With DFT-r2SCAN, we obtain for a periodically ordered alloy containing 1 Ge_Si per 32 Si lattice sites in Si (Fd3̄m) (neutral Si31Ge cell of symmetry I-43m, in shear on (111) along [11-2], other stresses relaxed) a volume change (at 1.4% shear strain) of 0.0 %, a volume change (at 3.5% shear strain) of 0.0 %, a volume change (at 7% shear strain) of -0.1 %, a volume change (at 10.5% shear strain) of -0.3 %, a volume change (at 14% shear strain) of -0.6 % and a volume change (at 17.5% shear strain) of -0.9 %.
With DFT-r2SCAN, we obtain for hexagonal Ru (P6₃/mmc) (under a constant hydrostatic pressure of 8 GPa, in tension along [2-1-10], other stresses relaxed, stress and strain counted from the hydrostatic state) a volume change (at 1% tensile strain) of 0.5 %, a volume change (at 2.5% tensile strain) of 1.3 %, a volume change (at 5% tensile strain) of 2.5 %, a volume change (at 7.5% tensile strain) of 3.6 %, a volume change (at 10% tensile strain) of 4.6 % and a volume change (at 12.5% tensile strain) of 5.3 %.
With DFT-r2SCAN, we obtain for a periodically ordered alloy containing 1 Ge_Ga per 8 Ga lattice sites in GaAs (F4̄3m) (neutral Ga7GeAs8 cell of symmetry F-43m, in tension along [111], other stresses relaxed) a volume change (at 1% tensile strain) of 0.4 %, a volume change (at 2.5% tensile strain) of 1.2 %, a volume change (at 5% tensile strain) of 2.6 %, a volume change (at 7.5% tensile strain) of 4.3 %, a volume change (at 10% tensile strain) of 6.0 % and a volume change (at 12.5% tensile strain) of 8.0 %.
Calculations on orthorhombic TiSi₂ (Fddd) (C54 structure, axes b < a < c, in uniaxial strain normal to (100), lateral lattice held) with DFT-r2SCAN yield a volume change (at 12% tensile strain) of 12.0 % and a volume change (at 15% tensile strain) of 15.0 %.
Calculations on CoSi2 (Fm-3m) (fluorite-type structure, in hydrostatic tension) with DFT-r2SCAN yield a volume change (at 12% mean linear strain) of 40.5 %, a volume change (at 14% mean linear strain) of 48.2 %, a volume change (at 16% mean linear strain) of 56.1 % and a volume change (at 18% mean linear strain) of 64.3 %.
With DFT-r2SCAN, we obtain for hexagonal ZrB₂ (P6/mmm) (AlB2-type structure, in shear on (10-10) along [-12-10], other stresses relaxed) a volume change (at 1.4% shear strain) of 0.0 %, a volume change (at 3.5% shear strain) of 0.1 %, a volume change (at 7% shear strain) of 0.4 %, a volume change (at 10.5% shear strain) of 0.8 %, a volume change (at 14% shear strain) of 1.6 % and a volume change (at 17.5% shear strain) of 2.8 %.
Calculations on AlN (P63mc) (wurtzite structure, in biaxial tension in (11-20), equal strains in the plane, free along its normal) with DFT-r2SCAN yield a volume change (at 0.8% biaxial strain) of 1.1 %, a volume change (at 2% biaxial strain) of 3.0 %, a volume change (at 4% biaxial strain) of 6.2 %, a volume change (at 6% biaxial strain) of 9.7 %, a volume change (at 8% biaxial strain) of 13.3 % and a volume change (at 10% biaxial strain) of 17.1 %.
With DFT-r2SCAN, we obtain for ZrO2 (P42/nmc) (tetragonal structure, in tension along [001], other stresses relaxed) a volume change (at 1% tensile strain) of 0.8 % and a volume change (at 2.5% tensile strain) of 2.0 %.
Calculations on cubic Al (Fm3̄m) (in shear on (001) along [100], other stresses relaxed) with DFT-r2SCAN (remark: past the first instability in r2SCAN) yield a volume change (at 17.5% shear strain) of 2.7 %, a volume change (at 19.2% shear strain) of 3.1 % and a volume change (at 21% shear strain) of 3.4 %.
With DFT-r2SCAN, we obtain for hexagonal GaN (P6₃mc) (wurtzite structure, under a constant hydrostatic tension of 2 GPa, in tension along [0001], other stresses relaxed, stress and strain counted from the hydrostatic state) a volume change (at 1% tensile strain) of 0.6 %, a volume change (at 2.5% tensile strain) of 1.7 %, a volume change (at 5% tensile strain) of 3.4 %, a volume change (at 7.5% tensile strain) of 5.4 %, a volume change (at 10% tensile strain) of 7.5 % and a volume change (at 12.5% tensile strain) of 9.9 %.
With DFT-r2SCAN, we obtain for InP (F-43m) (under a constant hydrostatic pressure of 4 GPa, in shear on (111) along [11-2], other stresses relaxed, stress and strain counted from the hydrostatic state) a volume change (at 1.4% shear strain) of 0.0 %, a volume change (at 3.5% shear strain) of 0.0 %, a volume change (at 7% shear strain) of -0.1 %, a volume change (at 10.5% shear strain) of -0.4 %, a volume change (at 14% shear strain) of -0.7 % and a volume change (at 17.5% shear strain) of -1.0 %.
Calculations on cubic Ge (Fd3̄m) (under a constant hydrostatic pressure of 4 GPa, in shear on (111) along [11-2], other stresses relaxed, stress and strain counted from the hydrostatic state) with DFT-r2SCAN yield a volume change (at 1.4% shear strain) of 0.0 %, a volume change (at 3.5% shear strain) of 0.0 %, a volume change (at 7% shear strain) of -0.1 %, a volume change (at 10.5% shear strain) of -0.1 %, a volume change (at 14% shear strain) of -0.3 % and a volume change (at 17.5% shear strain) of -0.6 %.
Calculations on tetragonal MoSi₂ (I4/mmm) (C11b structure, in biaxial tension in (110), equal strains in the plane, free along its normal) with DFT-r2SCAN yield a volume change (at 0.8% biaxial strain) of 1.3 %, a volume change (at 2% biaxial strain) of 3.4 %, a volume change (at 4% biaxial strain) of 6.8 %, a volume change (at 6% biaxial strain) of 10.3 % and a volume change (at 8% biaxial strain) of 13.8 %.
Calculations on HfO2 (P21/c) (baddeleyite structure, axes a < b < c, β = 100°, in tension along [001], other stresses relaxed) with DFT-r2SCAN yield a volume change (at 1% tensile strain) of 0.6 %, a volume change (at 2.5% tensile strain) of 1.3 %, a volume change (at 5% tensile strain) of 2.5 %, a volume change (at 6.2% tensile strain) of 3.2 %, a volume change (at 7.2% tensile strain) of 3.8 % and a volume change (at 7.5% tensile strain) of 3.9 %.
Calculations on cubic CeO₂ (Fm3̄m) (fluorite-type structure, in tension along [111], other stresses relaxed) with DFT-r2SCAN yield a volume change (at 1% tensile strain) of 0.3 %, a volume change (at 2.5% tensile strain) of 0.7 %, a volume change (at 5% tensile strain) of 1.6 %, a volume change (at 7.5% tensile strain) of 2.7 %, a volume change (at 10% tensile strain) of 3.8 % and a volume change (at 12.5% tensile strain) of 5.1 %.
Calculations on cubic Cu (Fm3̄m) (in uniaxial strain normal to (100), lateral lattice held) with DFT-r2SCAN yield a volume change (at 1.2% tensile strain) of 1.2 %, a volume change (at 3% tensile strain) of 3.0 %, a volume change (at 6% tensile strain) of 6.0 %, a volume change (at 9% tensile strain) of 9.0 %, a volume change (at 12% tensile strain) of 12.0 % and a volume change (at 15% tensile strain) of 15.0 %.
With DFT-r2SCAN, we obtain for rhombohedral TaLiO₃ (R3c) (LiNbO3-type structure, in biaxial tension in (10-10), equal strains in the plane, free along its normal) a volume change (at 0.8% biaxial strain) of 1.2 %, a volume change (at 2% biaxial strain) of 3.0 % and a volume change (at 4% biaxial strain) of 6.2 %.
Calculations on cubic BAs (F4̄3m) (in tension along [100], other stresses relaxed) with DFT-r2SCAN yield a volume change (at 15% tensile strain) of 11.7 %, a volume change (at 17.5% tensile strain) of 14.2 %, a volume change (at 20% tensile strain) of 16.8 %, a volume change (at 22.5% tensile strain) of 19.5 %, a volume change (at 25% tensile strain) of 22.4 % and a volume change (at 27.5% tensile strain) of 25.1 %.
Calculations on cubic Ta (Im3̄m) (in tension along [100], other stresses relaxed) with DFT-r2SCAN yield a volume change (at 15% tensile strain) of 3.9 %, a volume change (at 16.4% tensile strain) of 4.2 %, a volume change (at 17.5% tensile strain) of 4.4 %, a volume change (at 18.1% tensile strain) of 4.4 %, a volume change (at 18.8% tensile strain) of 4.4 % and a volume change (at 20% tensile strain) of 4.5 %.
Calculations on tetragonal WSi₂ (I4/mmm) (C11b structure, in shear on (001) along [100], other stresses relaxed) with DFT-r2SCAN yield a volume change (at 21% shear strain) of 3.2 %.
With DFT-r2SCAN, we obtain for trigonal SiO₂ (P3₁21) (α-quartz structure, in tension along [0001], other stresses relaxed) a volume change (at 27.5% tensile strain) of 11.1 %, a volume change (at 30% tensile strain) of 11.3 %, a volume change (at 32.5% tensile strain) of 11.8 %, a volume change (at 35% tensile strain) of 12.2 %, a volume change (at 37.5% tensile strain) of 12.5 % and a volume change (at 40% tensile strain) of 13.2 %.
Calculations on C (Fd-3m) (under a constant hydrostatic pressure of 8 GPa, in tension along [111], other stresses relaxed, stress and strain counted from the hydrostatic state) with DFT-r2SCAN yield a volume change (at 1% tensile strain) of 0.9 %, a volume change (at 2.5% tensile strain) of 2.3 %, a volume change (at 5% tensile strain) of 4.5 %, a volume change (at 7.5% tensile strain) of 6.8 %, a volume change (at 10% tensile strain) of 9.1 % and a volume change (at 12.5% tensile strain) of 11.4 %.
Calculations on cubic W (Im3̄m) (in uniaxial strain normal to (111), lateral lattice held) with DFT-r2SCAN yield a volume change (at 1.2% tensile strain) of 1.2 %, a volume change (at 3% tensile strain) of 3.0 %, a volume change (at 6% tensile strain) of 6.0 %, a volume change (at 9% tensile strain) of 9.0 %, a volume change (at 12% tensile strain) of 12.0 % and a volume change (at 15% tensile strain) of 15.0 %.
With DFT-r2SCAN, we obtain for TaN (Fm-3m) (in tension along [110], other stresses relaxed) (remark: in r2SCAN the structure is unstable, or nearly so, even before it's strained) a volume change (at 1% tensile strain) of 0.2 %, a volume change (at 2.5% tensile strain) of 0.5 %, a volume change (at 5% tensile strain) of 0.9 %, a volume change (at 6.2% tensile strain) of 1.1 %, a volume change (at 6.9% tensile strain) of 1.1 % and a volume change (at 7.2% tensile strain) of 1.2 %.
With DFT-r2SCAN, we obtain for cubic Ir (Fm3̄m) (in hydrostatic tension) a volume change (at 0.8% mean linear strain) of 2.4 %, a volume change (at 2% mean linear strain) of 6.1 %, a volume change (at 4% mean linear strain) of 12.5 % and a volume change (at 6% mean linear strain) of 19.1 %.
With DFT-r2SCAN, we obtain for cubic AlRu (Pm3̄m) (in compression along [100], other stresses relaxed) (remark: past the first instability in r2SCAN) a volume change (at 18% compressive strain) of -5.4 % and a volume change (at 19% compressive strain) of -4.6 %.